{"formula": "K3GaS3", "sg": "P21/c", "xc": "r²SCAN+rVV10", "pressure coefficient of the band gap dE_g/dP [meV/GPa]": 175, "computed change in band gap per unit volumetric strain [eV]": -3.96, "computed slope of the minimum direct gap vs. ln(V/V_0) [eV]": -3.96, "K [GPa]": 22.5}
{"formula": "InNb2Ru2", "sg": "Cmcm", "xc": "r2SCAN", "absorptive part of the interband relative permittivity at 3 eV": 25, "absorptive part of the interband relative permittivity at 5 eV": 12}
{"formula": "PdSe2", "sg": "P21/c", "xc": "r²SCAN+rVV10", "elastic tensor component C46 [GPa]": -13.3}
{"formula": "Ni12InSb3", "sg": "P4/mmm", "xc": "r2SCAN", "main component V_zz of the EFG tensor at In [×10²¹ V/m²]": 0.62, "(V_xx − V_yy)/V_zz at the In site": 0.00, "abs(C_Q) for In [MHz]": 11.6, "maximum indium nuclear quadrupole resonance (NQR) frequency [MHz]": 1.93}
{"formula": "La4B4Br5", "sg": "C2/m", "xc": "r²SCAN+rVV10", "bulk modulus K [GPa]": 28}
{"formula": "F6MgV", "sg": "P-1", "xc": "r²SCAN+U", "computed band gap [eV]": 1.4}
{"formula": "I3NaRb2", "sg": "Immm", "xc": "r²SCAN shifted to the HSE06 gap with spin–orbit coupling", "direct absorption edge (α = 1 μm⁻¹) [eV]": 4.41, "computed absorption threshold measured from the band-gap energy [eV]": 0.06, "direct absorption edge (α = 10 μm⁻¹) [eV]": 5.57, "direct optical absorption coefficient α at λ = 589 nm [per μm]": 0.00, "limiting efficiency of a 0.5-micrometre-thick solar cell based on the direct absorption spectrum [%]": 0.0}
{"formula": "Al2ScY4", "sg": "R-3m", "xc": "r2SCAN", "spectral width of the indefinite-permittivity range [eV]": 0.00, "average interband ε₂ between 800 and 2500 nm": 29}
{"formula": "MgO6SnTe", "sg": "P-31c", "xc": "r²SCAN shifted to the HSE06 gap", "static index of refraction (electronic only)": 1.93, "electronic part of the relative permittivity (ε_el)": 3.73, "optical constant n at 589 nm": 1.97, "double refraction at long wavelengths": 0.039, "refractive-index anisotropy at 589 nm": 0.032, "V_d": 28}
{"formula": "P3TlZn4", "sg": "R-3m", "xc": "r2SCAN", "NN Zn–P separation [angstrom]": 2.34, "NN Tl–P separation [angstrom]": 3.33}
{"formula": "Ba2LaCu2VO8", "sg": "P4/mmm", "xc": "HSE06", "computed band gap [eV]": 0.5}
{"formula": "La2BC2", "sg": "C2/m", "xc": "r2SCAN", "mean Bader basin volume V_Bader of La [Å3]": 21.4, "mean Bader basin volume V_Bader of B [Å3]": 5.9, "mean Bader basin volume V_Bader of C [Å3]": 19.0}
{"formula": "Sr2Pd3As3", "sg": "Immm", "xc": "r2SCAN", "absorptive part of the interband relative permittivity at 3 eV": 8.9, "absorptive part of the interband relative permittivity at 5 eV": 6.2}
{"formula": "C10H6O4", "sg": "P2_1/c", "xc": "r²SCAN+rVV10", "NN C–H separation [angstrom]": 1.08, "NN C–O separation [angstrom]": 1.23, "first-neighbor distance r(C–C) [angstrom]": 1.35}
{"formula": "LaScTe2", "sg": "R-3m", "xc": "r²SCAN+rVV10", "5d-projected electron count per La site in the occupied bands": 2.3, "4f-projected electron count per La site in the occupied bands": 0.2, "band center ε_4f − E_F of occupied La states [eV]": -1.96, "3d-projected electron count per Sc site in the occupied bands": 1.9, "band center ε_3d − E_F of occupied Sc states [eV]": -2.75, "5s-projected electron count per Te site in the occupied bands": 1.6}
{"formula": "Ca4InIr", "sg": "C2/c", "xc": "r2SCAN", "NN Ca–Ir separation [angstrom]": 2.88, "NN Ca–In separation [angstrom]": 3.29}
{"formula": "BiRhSe", "sg": "P2_13", "xc": "r2SCAN", "computed band gap [eV]": 0.4}
{"formula": "CaPdGa3", "sg": "I4mm", "xc": "r2SCAN", "CIE 1976 lightness": 87, "redness (a*)": -3, "CIE b*": 14, "C*_ab": 15}
{"formula": "Au4Y", "sg": "I4/m", "xc": "r2SCAN", "main component V_zz of the EFG tensor at Y [×10²¹ V/m²]": -2.32, "(V_xx − V_yy)/V_zz at the Y site": 0.00}
{"formula": "CaCoN", "sg": "P4/mmm", "xc": "r2SCAN", "pressure coefficient of the band gap dE_g/dP [meV/GPa]": -38.8, "computed change in band gap per unit volumetric strain [eV]": 3.64, "computed slope of the minimum direct gap vs. ln(V/V_0) [eV]": 3.43, "relative change in magnetic moment per unit volumetric strain, (dM/M)/(dV/V)": 0.60, "K [GPa]": 93.9}
{"formula": "La4Y3In4", "sg": "Immm", "xc": "r2SCAN", "bulk modulus K [GPa]": 48}
{"formula": "CoGaO3", "sg": "R-3", "xc": "r²SCAN with spin–orbit coupling", "valence-band spin splitting [meV]": 0.00, "valence-band spin-splitting strength α_v [eV Å]": 0.00, "spin-orbit-induced spin splitting in the conduction band [meV]": 0.00, "spin-splitting strength α in the conduction band [eV Å]": 0.00}
{"formula": "CoNd2O14S2Te2", "sg": "P-1", "xc": "r²SCAN+U shifted to the HSE06 gap", "static index of refraction (electronic only)": 1.81, "electronic part of the relative permittivity (ε_el)": 3.27, "optical constant n at 589 nm": 1.83, "double refraction at long wavelengths": 0.083, "refractive-index anisotropy at 589 nm": 0.092, "V_d": 42}
{"formula": "Ce2NiF10·8H2O", "sg": "P2_1/c", "xc": "HSE06", "computed band gap [eV]": 2.1}